Computed values

We ran HSE06 on the N_i-F_O complex in monoclinic hafnium(IV) oxide (remark: F_O–N_i(-2) can rearrange into a lower defect; F_O–N_i can rearrange into a lower defect) and found that its net spin moment (charge -2) is 0 μB.